Calculated properties

When a Ga atom (bonded to 4 O; 3.84 Å from the defect) at an O vacancy holding one H (charge +1; as H on metal; the missing O was bonded to 1 In and 2 Ga; nearest metals Ga at 1.8 Å, In at 2.3 Å, Ga at 3.0 Å, Ga at 3.6 Å and Ga at 3.7 Å) in amorphous In-Ga-O with In:Ga = 1:5 is calculated with LAK on r2SCAN geometries (remark: such values missed their lab check; a learned potential made the glass; includes a lasting rearrangement of the glass; the sign means little, as η is near 1), the quadrupole coupling C_Q of ⁷¹Ga is -19.3 MHz.